First-principles data

compound & symmetry & case & theory & remark & result \\
\hline
[Y(OH)3(H2O)4] = [Y(OH)4(H2O)2]⁻ + H2O + H⁺ in water & - & - & ωB97M-V/SMD//B3LYP-D4 with 12 explicit outer waters & this method missed its lab check; the method's mean absolute error on like measurements is 1.6 log units & dissociation constant (pKa, 25 °C) 11.7; standard Gibbs free energy change for the reaction at 25 °C 66.6 kJ mol⁻¹ \\
reaction AlH2(Me-amd)* → AlH(Me-amd)* + H* on Ru(0001) & - & Me-amd: N,N'-dimethylacetamidinate & r²SCAN+rVV10//rev-vdW-DF2 & the same calculation in rev-vdW-DF2 missed its lab check & activation energy from the adsorbed reactant 0.05 eV; TS energy vs. gas-phase reactant -4.04 eV \\
Σ67 (337)[1-10] symmetric tilt grain boundary in fluorite CoSi2 & - & - & PBEsol + Landauer transport & the same calculation in r2SCAN missed its lab check on pure metals' clean boundaries; a lower structure may exist; may depend on the cell's size; the boundary changed form in its last relaxation & areal resistance 1.38 fΩ m²; mean electron reflection probability 53.0 %; specific Landauer conductance (per unit area) 0.3831 ×10¹⁵ S/m² \\
amorphous HfO2 with 6.7 OH per nm² & - & C atom (in C8H25N4Zr; bonded to 3 H and N; one of 8 alike) of reacted Zr(NMe2)4 (turned into C8H25N4Zr (with H from the slab, on Hf and O)), coverage 0.84 per nm² & PBEsol ΔSCF on r²SCAN+rVV10 geometries & not checked against measurements; one small patch, and a learned potential made the glass; other products may be lower & C 1s binding energy shift with respect to C bound to 3 H and one N in gas-phase TDMAZr -0.45 eV \\
(Zn, Si) co-doped layered hexagonal AlN with 8.33% Zn and 8.33% Si on the cation sites, layers held flat & - & on a wurtzite-phase (0001) template at -3% epitaxial strain, single quasirandom Al40Zn4Si4N48 supercell & r²SCAN+rVV10 & - & average volume per cation 18.92 Å3; c/a axial ratio 1.606; average in-plane stress (positive = tensile, negative = compressive) -48.1 GPa \\
amorphous multicomponent oxide with In, Ga and Zn cations in a mole ratio of 1:1:2 & - & 11 O atoms (those within 4 Å of the defect) at interstitial H (charge -1; as H on metal; nearest metals Ga at 1.6 Å, Zn at 1.9 Å, Zn at 2.3 Å, In at 3.0 Å and Zn at 3.2 Å) & r2SCAN meta-GGA & not checked against measurements; a learned potential made the glass; usually not the lowest form at this charge; includes a lasting rearrangement of the glass; without the cell's charged background, about 0.2 eV higher per unit of positive charge & average O 1s XPS binding-energy shift (initial-state approximation, referenced to the same atoms without the defect) -0.09 eV \\
gas-phase dissociative electron attachment e⁻ + ScCl3(NHMe2) → ScCl2(NHMe2)⁻ + Cl & - & - & B2GP-PLYP-D3(BJ)//ωB97X-D3(BJ) & not checked against measurements; a ground state's spin is unsure & thermodynamic threshold (T = 0 K) 5.29 eV \\
gas-phase dissociative ionization e⁻ + Ti(NH2)3(NMe2) → Ti(NH2)3⁺ + NMe2 + 2 e⁻ & - & - & PBE0-D3(BJ)//ωB97X-D3(BJ) & not checked against measurements & thermodynamic threshold (T = 0 K) 9.44 eV \\
am-In2O3 & - & In atom (bonded to 6 O; 3.82 Å from the defect) at interstitial H (charge -1; as a hydroxyl; nearest metals In at 2.4 Å, In at 2.5 Å, In at 2.6 Å, In at 2.8 Å and In at 3.1 Å) & HSE06 on r²SCAN geometries & such values missed their lab check, which had only other elements; a learned potential made the glass; the structure isn't a minimum in HSE06; metals trap two of the electrons, and in HSE06 such forms are almost never as stable as charge +1; includes a lasting rearrangement of the glass & ¹¹⁵In quadrupolar coupling constant C_Q 182 MHz \\
breaking of the silicon–oxygen bond of SiF3-OSiH3, a cluster mimicking SiO2, by the F⁻ anion with the NH4⁺ cation in water & - & extra explicit H2O: 3, etchant: 1 mol/L, preassociated, mechanism: associative & ωB97M-V/SMD//B3LYP-D4 & this method missed its lab check & electronic energy change on forming the reactant complex from the isolated reactants -26.1 kJ mol⁻¹; electronic energy of intermediate 1 (adduct) referenced to the infinitely separated reactants -96.1 kJ mol⁻¹; ΔE‡_elec (separated reactants → TS2, Si–O bond formation) -81.2 kJ mol⁻¹; ΔE_el(separated reactants → adduct IM2) -105.1 kJ mol⁻¹; third transition-state electronic energy for 3 hydrogen transfers, referenced to infinitely separated reactants -62.3 kJ mol⁻¹; IM3 adduct electronic energy (vs. free reactants) -83.9 kJ mol⁻¹ \\
NiSi & Pnma, No. 62 & boron atoms randomly occupying silicon lattice sites, c = 6.2/100 per lattice site, or 12% relative to Si sites only & DFT (PBEsol) & a cell changed shape, which a film might not allow & DOS at E_F 0.27 states/(eV atom) \\
ZrN & Fm-3m, No. 225 & nickel interstitial (Ni_i) & RPBE on r²SCAN geometries & not checked against measurements & solution energy of Ni relative to bulk Ni 5.71 eV \\